{"compound": "monoclinic Ba2SiTe4", "space_group": "P21/m, #11", "system": "hole-type charge carriers", "method": "HSE06 + SOC", "Seebeck coefficient at 900 K and a carrier concentration of 1e+18 cm⁻³ [μV K⁻¹]": 606, "Seebeck coefficient at 900 K and a carrier concentration of 1e+19 cm⁻³ [μV K⁻¹]": 409, "Seebeck coefficient at 900 K and a carrier concentration of 1e+20 cm⁻³ [μV K⁻¹]": 221, "Seebeck coefficient at 900 K and a carrier concentration of 1e+21 cm⁻³ [μV K⁻¹]": 82}
{"compound": "tetragonal ordered Sr0.2Ca0.8Te", "space_group": "I4/mmm, #139", "system": "hole-type charge carriers", "method": "r²SCAN + SOC", "Seebeck coefficient at 900 K and a carrier concentration of 1e+18 cm⁻³ [μV K⁻¹]": 595, "Seebeck coefficient at 900 K and a carrier concentration of 1e+19 cm⁻³ [μV K⁻¹]": 398, "Seebeck coefficient at 900 K and a carrier concentration of 1e+20 cm⁻³ [μV K⁻¹]": 208, "Seebeck coefficient at 900 K and a carrier concentration of 1e+21 cm⁻³ [μV K⁻¹]": 73}